Computed values

At the TASK on r²SCAN geometries level, F-43m InSb containing 4.5×10²⁰ cm⁻³ of Te_Sb defects (3.12% of Sb sites) (periodic impurity array (q = 0), undoped r2SCAN+rVV10 latt. params., w/o SOC) (remark: the same calculation in HSE06 missed its lab check; the sampled k-points may miss some valleys) shows an EF relative to the VB edge of 1.394 eV, an increase in the optical gap ΔEg,opt of 1.086 eV, an electron Drude effective mass of 0.197 m_0 and an unscreened plasma frequency of 1.78 eV.
At the PBEsol on HSE06 geometries level, Mg on B's site next to N on B's site in h-BN (P63/mmc) (at the measured lattice, charge 0, spin 1/2, about C1 symmetry, nucleus: N with 1 N at 1.31 Å, 1 B at 1.44 Å and 1 Mg at 1.94 Å, 1.31 Å from the atom with the most spin) (remark: the sign means little, as η is near 1) shows a ¹⁴N NQCC of 4.87 MHz.
According to binary-encounter-Bethe (BEB) theory on G0W0 levels//ωB97X-D3(BJ), gaseous GaMeEt (name: ethyl(methyl)gallium) (remark: not checked against measurements) has a total ionization cross section at an incident electron energy of 50 eV of 12.6 Å², a total ionization cross section at an incident electron energy of 70 eV of 13.1 Å², a total ionization cross section at an incident electron energy of 100 eV of 12.7 Å², a total ionization cross section at an incident electron energy of 200 eV of 10.1 Å², a total ionization cross section at an incident electron energy of 500 eV of 6.06 Å² and a total ionization cross section at an incident electron energy of 1000 eV of 3.76 Å².
According to r2SCAN, an O atom (bonded to 3 Ga; 2.79 Å from the defect) at interstitial H (charge -1; as a hydroxyl; nearest metals Ga at 2.4 Å, Ga at 2.6 Å, Ga at 2.8 Å, Ga at 2.8 Å and Ga at 2.9 Å) in a-Ga₂O₃ (remark: not checked against measurements; a learned potential made the glass; metals trap two of the electrons; without the cell's charged background, about 0.2 eV higher per unit of positive charge; with the core hole its sign may differ) has an O 1s binding energy shift in the initial-state approximation, relative to the O mean in the pristine film of -0.01 eV and an initial-state oxygen 1s core-electron binding energy minus that of the same atom without the defect of 0.02 eV.
At the ωB97M-V/SMD//B3LYP-D4 level, the aqueous cleavage of the Si-Cl bond of Si(SiH3)3-Cl (a cluster model of silicon after a halogen's etch) by water (1 further explicit water, in pure water, direct path with no adduct) (remark: this method missed its lab check) shows an electronic energy of the reactant complex relative to the isolated reactants of -23.7 kJ mol⁻¹ and a product complex (PC) electronic energy relative to infinitely separated reactants of 1.6 kJ mol⁻¹.
At the ωB97M-V//ωB97X-D3(BJ) level, the gas-phase silylation Sn(N(CH3)2)4 + SiH4 → Sn(N(CH3)2)3(SiH3) + HN(CH3)2 (remark: not checked against measurements) shows a singlet TS enthalpy relative to isolated reactants (T = 298 K) of 112.3 kJ mol⁻¹.
According to ωB97M-V/SMD//B3LYP-D4, the aqueous cleavage of the Al-O bond of AlCl2(H2O)-OAl(OH)2(H2O) (a cluster model of Al2O3) by H3PO4 (3 further explicit waters, etchant at 1 mol/L, a path on which the metal first binds the new group) (remark: this method missed its lab check; the metal has fewer neighbors than in many solids, so may react far more easily than its film; the metal may hold too few waters; ωB97M-V's barriers on metals are below measured ones; forms with a further bridge, which can be much lower, were left out) has a gas-phase electronic contribution to the activation free energy at 25 °C of 290.1 kJ mol⁻¹, a solvation part of ΔG_act (continuum model, T = 25 °C) of -267.7 kJ mol⁻¹, a ZPE part of the Gibbs barrier (25 °C) of 7.7 kJ mol⁻¹, a thermal enthalpy term in the activation free energy at 25 °C of -3.3 kJ mol⁻¹ and a contribution of the entropy of activation to ΔG‡ at 25 °C (−TΔS‡) of 6.0 kJ mol⁻¹.
At the ωB97M-V//ωB97X-D3(BJ) level, the gas-phase protolysis Pt(CH3)2CpF + HF → Pt(CH3)CpF2 + CH4 (remark: this method missed its lab check on transition metals' reaction enthalpies) shows a molar reaction enthalpy ΔrH at T = 298 K of 30.0 kJ mol⁻¹, a molar Gibbs energy change on reaction at 100 °C and a pressure of 1 bar of 31.0 kJ mol⁻¹, a molar Gibbs energy change on reaction at 200 °C and a pressure of 1 bar of 31.4 kJ mol⁻¹, a molar Gibbs energy change on reaction at 300 °C and a pressure of 1 bar of 31.9 kJ mol⁻¹ and a molar Gibbs energy change on reaction at 400 °C and a pressure of 1 bar of 32.6 kJ mol⁻¹.
At the optB86b-vdW on r²SCAN geometries level, Rh on a lattice site (Rh_Hf) in Hf (P6₃/mmc) (remark: not checked against measurements) shows an E_sol(Rh) vs. bulk Rh of -0.52 eV.
According to r²SCAN+rVV10, perovskite BaTiO₃ with 2 substitutional Gd_Ba and 1 V_Ba in 8 formula units (lowest in energy of the arrangements tried, relaxed to σij = 0, P4mm space group) (remark: not checked against measurements; functionals give different forms of the perovskite cell; 4f levels left out) has a normalised weight w_O at the valence band edge of 0.98 and a CBM Ti fraction of 0.97.
At the HSE06 (partly with r²SCAN force constants) + T-matrix and Boltzmann transport level, a P interstitial defect (Pᵢ) in β-Si₃N₄ (P6₃/m) (q = +2, spin 1/2, defects at 1×10²⁶ m⁻³, phonon-electron scattering omitted, mean over crystal directions) (remark: the same calculation in r2SCAN missed its lab check on dopants that give free carriers; the defect's scattering is probably a little low; leaves out scattering by the defect's spin or reorientation; this method makes the pure crystal's conductivity far too high; a defect's relative effect may be much too large) shows a loss of lattice thermal conductivity (LTC) at 300 K of 50 %.
At the r2SCAN level, an O atom (neighbours Zn at 1.94 Å (which has 4 O), Zn at 2.13 Å (4 O), In at 2.14 Å (6 O), In at 2.22 Å (3 O); 2.91 Å from the defect) at an O vacancy with one H 2.6 Å away (charge -1; as H on metal; the missing O was bonded to 2 In and 1 Zn; the metals nearest to the vacant site are In at 1.5 Å, In at 1.9 Å, Zn at 3.3 Å, Zn at 3.4 Å and Zn at 3.5 Å) in low-density amorphous InGaZnO₄ (5.53 g/cm³) (remark: not checked against measurements; a learned potential made the glass; the structure isn't a minimum in HSE06; metals trap two of the electrons, and in HSE06 such forms are almost never as stable as charge +1; without the cell's charged background, about 0.2 eV higher per unit of positive charge; with the core hole its sign may differ) shows an O 1s binding energy shift in the initial-state approximation, relative to the O mean in the pristine film of 0.36 eV and an initial-state oxygen 1s core-electron binding energy minus that of the same atom without the defect of 0.78 eV.
At the r2SCAN level, an N vacancy with added O near the interface of Si3N4 on the polar faces of GaN (1.2 Å into the amorphous Si3N4 from interface 1, the Ga face, (0001), of GaN against Si3N4) (remark: one site in one model; not checked against measurements) shows an energy change upon passivation, with atoms supplied by or released as O₂ molecules and the Fermi energy at the center of the GaN bandgap (negative when exothermic) of -6.09 eV and a passivation reaction energy (negative if exothermic) from H2O, releasing H2 (Fermi level at mid-gap of GaN) of -3.61 eV.
According to PBEsol, the band of the O-H stretch of weakly hydrogen-bonded OH bonded to Ga (the higher in wavenumber of 2 such; one mode per cell) on GaN(0001) surface with 75% of the surface Ga sites terminated by OH and 25% by H₂O (lateral cell size 1.0 nm²) (remark: the slab has an unscreened polarization field; another conformer than in r2SCAN+rVV10) has an avg. bond length (stretching bonds) of 0.975 Å.
At the TASK level, V_O with added H near the a-ZrO₂/a-Al₂O₃ interface (5.2 Å into the a-Al₂O₃ from interface 1) (remark: one site in one model; a metastable level in HSE06; includes a wider rearrangement of the stack; its depth differs with its charge; the same calculation in HSE06 missed its lab check) shows a (0/-1) charge transition level above the VBM of amorphous ZrO₂ of 3.92 eV.
At the ωB97M-V/SMD//B3LYP-D4 level, the water-induced splitting of the Si–N linkage of SiF₃-N(SiH₃)₂ (a molecular model of silicon nitride) in aqueous media (pure water, 6 explicit water molecules added, via the associative pathway) (remark: this method missed its lab check) shows an electronic energy of the reactant complex relative to the isolated reactants of -24.1 kJ mol⁻¹, a relative electronic energy of the first intermediate (adduct, separated reactants = 0) of -59.6 kJ mol⁻¹, an electronic energy of the second transition state (hydrogen transfer) with respect to the isolated reactants of -61.1 kJ mol⁻¹, a ΔE_elec of INT2 (adduct) vs. separated reactants of -67.7 kJ mol⁻¹, an electronic energy of TS3 (H transfer) relative to the separated reactants of -32.3 kJ mol⁻¹ and an electronic energy of the third intermediate (an adduct) with respect to the isolated reactants of -57.2 kJ mol⁻¹.
According to r2SCAN, the 11 non-hydroxyl O atoms (those within 4 Å of the defect) at interstitial H (charge -1; as a hydroxyl; nearest metals In at 2.7 Å, In at 2.7 Å, In at 2.7 Å, In at 2.8 Å and Ga at 3.1 Å) in amorphous 3:1:1 indium-gallium-zinc oxide (remark: not checked against measurements; a learned potential made the glass; metals trap two of the electrons, and in HSE06 such forms are almost never as stable as charge +1; includes a lasting rearrangement of the glass; without the cell's charged background, about 0.2 eV higher per unit of positive charge) has an initial-state contribution to the mean oxygen 1s binding-energy shift from the same atoms in the absence of the defect of -0.16 eV.
According to r2SCAN, interstitial Ge in amorphous Ti₃₅Al₁₅N₅₀ (initially placed in the largest voids and relaxed, averaged over sites) (remark: not checked against measurements; a learned potential made the glass) has a solution energy with bulk germanium as the reference state of 1.46 eV.
At the r²SCAN on r²SCAN+rVV10 geometries level, an O atom (bonded to C, and to Si of the surface) of intact adsorbed CO2 on clean Si₀.₅Ge₀.₅(100)-p(2×2) with buckled dimers (0.82 nm⁻² coverage) (remark: one random arrangement of the alloy) shows a Q_Bader of O (ground state) of -1.32 e, a final-state partial charge on O from Bader analysis, including the charge of the core hole of -0.80 e and an adsorbate Bader electron gain in the core-hole state (overstates charge transfer) of 0.46.
At the binary-encounter-Bethe (BEB) theory on G0W0 levels//ωB97X-D3(BJ) level, gaseous BiH3 (name: bismuth trihydride) (remark: not checked against measurements) shows a total ionization cross section at an incident electron energy of 12 eV of 0.499 Å², a total ionization cross section at an incident electron energy of 15 eV of 1.90 Å², a total ionization cross section at an incident electron energy of 20 eV of 3.65 Å², a total ionization cross section at an incident electron energy of 30 eV of 5.63 Å², a total ionization cross section at an incident electron energy of 50 eV of 6.54 Å² and a total ionization cross section at an incident electron energy of 70 eV of 6.34 Å².
According to LAK on r²SCAN geometries, a Ga atom (bonded to 4 O; 2.63 Å from the defect) at interstitial H (charge +1; as a hydroxyl; nearest metals Ga at 2.6 Å, In at 2.7 Å, In at 2.7 Å, Zn at 3.2 Å and Ga at 3.2 Å) in amorphous In-Ga-Zn oxide (In:Ga:Zn = 2:3:1) (remark: such values missed their lab check; a learned potential made the glass; includes a lasting rearrangement of the glass) has a C_Q (e²qQ/h) of ⁷¹Ga of 15.8 MHz.
According to r2SCAN, Ge in solid solution in tantalum nitride (TaN) (P-6m2) (chemical potentials bounded by the elemental phases or spontaneous vacancy formation, competing compounds not considered) (remark: not checked against measurements) has an equilibrium activation energy for diffusion by the interstitial mechanism, relative to its most stable site (Ta-rich limit) of 9.58 eV and an equilibrium activation energy for diffusion by the interstitial mechanism, relative to its most stable site (N-rich limit) of 11.76 eV.
At the LDA + Kubo-Greenwood on PBEsol geometries level, random substitution of tantalum by rhenium in Ta (Im-3m) (mean over directions with stationary atoms, 12.0 defects for every 100 sites of the host lattice) shows a ρ_res of 10.6 μΩ·cm and a residual resistivity per unit defect concentration of 0.88 μΩ cm per % of sites.
According to r²SCAN+rVV10 on rescaled r²SCAN geometries, P bound to the Al vacancy in Ru-Al compound Ru₂Al₃ (I4/mmm) (lowest-energy V_Al site, P coordination: 5 Ru + 5 Al, incl. E_f(V_Al), μ_P from PH₃ with H₂ released, μ_Al from pure Al) (remark: not checked against measurements) has a dissolution energy neglecting zero-point vibrations of -0.29 eV and a dissolution energy with r2SCAN zero-point correction of -0.48 eV.
At the r2SCAN level, B on C's site next to interstitial F in 4H-SiC (P63mc) (4H polytype, charge +1, Cs symmetry, local vibrational mode: the highest of 2, mainly a stretch of F-B) (remark: may lie within the host's longitudinal optical band) shows a Δω_harm (¹¹B→¹⁰B at defect B) of 22.9 cm^-1.
At the r2SCAN level, a Ga atom (bonded to 4 O at 1.82 to 2.01 Å) in indium gallium oxide (amorphous, 1 In per 1 Ga) (defect-free, melt-quenched sample 7) (remark: such values missed their lab check; a learned potential made the glass) shows a C_Q (e²qQ/h) of ⁷¹Ga of 23.9 MHz and an EFG tensor asymmetry of 0.58.
At the LDA on r²SCAN+rVV10 geometries level, a shorted capacitor of polar (Pca21) Hf0.5Zr0.5O2 (001) between W(110) electrodes (8 cation planes thick, ordered alloy, bcc W strained to fit the film, abrupt single-domain model, polarization counted from cubic fluorite, with Ta in place of the metal of the electrode's first plane at its top interface) (remark: not checked against measurements) shows a ΔΦBn (mean of top and bottom interfaces, up minus down polarization) of -0.22 eV and an excess energy of the P↑ state over the P↓ state of 0.55 J/m2.
At the RPBE on r²SCAN geometries level, a Bi substitutional on Ti (Bi_Ti) in titanium silicide (TiSi₂) (Cmcm) (remark: not checked against measurements) shows a Bi impurity formation energy, referenced to bulk Bi and bulk Ti of 6.76 eV.
According to r2SCAN, a Ga atom (bonded to 4 O; 3.68 Å from the defect) at an O vacancy holding one H (charge +1; as H on metal; the missing O was bonded to 1 In, 1 Ga and 2 Zn; nearest metals In at 2.0 Å, Zn at 2.1 Å, Zn at 2.3 Å, Ga at 2.5 Å and In at 3.6 Å) in amorphous 3:2:1 indium-gallium-zinc oxide (remark: not checked against measurements; a learned potential made the glass; includes a lasting rearrangement of the glass; without the cell's charged background, about 0.2 eV higher per unit of positive charge; with the core hole its sign may differ) has a Ga 1s binding energy shift in the initial-state approximation, relative to the Ga mean in the pristine film of 0.36 eV and an initial-state gallium 1s core-electron binding energy minus that of the same atom without the defect of -0.09 eV.
At the r2SCAN level, a Ga atom (neighbours O at 1.81, 1.81, 1.82 and 1.96 Å; nearest metal Ga at 3.10 Å; 3.5 Å from the defect) at an O vacancy with one H 3.0 Å away (charge 0; as H on metal; the missing O was bonded to 3 Ga; the metals nearest to the vacant site are Ga at 1.6 Å, Ga at 1.8 Å, Ga at 2.2 Å, Ga at 3.5 Å and Ga at 3.5 Å) in indium gallium oxide (amorphous, 1 In per 5 Ga) (remark: not checked against measurements; a learned potential made the glass; this method's Ga and In couplings were 30 to 70% too small in two measured radicals; the isotropic part lacks core polarization; this form is never the stable one in HSE06) shows a ⁶⁹Ga isotropic hyperfine coupling constant of 58.2 MHz, a smallest-magnitude ⁶⁹Ga A-tensor principal value of 54.1 MHz, a ⁶⁹Ga hyperfine tensor eigenvalue of second-largest magnitude of 54.5 MHz and a ⁶⁹Ga HFC tensor principal value of greatest magnitude of 66.0 MHz.
At the DD-RSH-CAM level, a Cr substitutional on Al (Cr_Al) in ordered In₀.₂₅Al₀.₇₅P (P-43m) (ordered phase of the alloy) (remark: this method missed its lab check on levels) shows a 0–0 transition energy for electron capture starting from charge state 0 of 1.50 eV, a dFC (electron capture, initial charge state 0) of 0.25 eV, a ⟨ħω⟩ (e⁻ capture, initial q = 0) of 39 meV, a S (Huang–Rhys, lower bound) for e⁻ capture at q = 0 of 6.5, a classical barrier for nonradiative electron capture in the 0 charge state of 1.55 eV and a peak emission energy Eem for electron capture at charge 0 (if radiative) of 1.25 eV.
According to PBEsol ΔSCF on r²SCAN+rVV10 geometries, an F atom (in F5W; bonded to W) of the adsorbed product of the step O-H* + WF6 → O-WF5* + HF on dimerized Ge(100) (2×1) fully covered by OH/H pairs, one per dimer, with the OH groups in line along one side of the row (0.78 nm⁻² coverage) (remark: its lab check passed, but had no case like this; the product may have lower forms; less sure, as electrons probably drifted into a level that the hole pulls down) has a F 1s core ionization energy (relative to the vacuum level of the surface with no adsorbate, calibrated using one experimental peak) of 689.53 eV.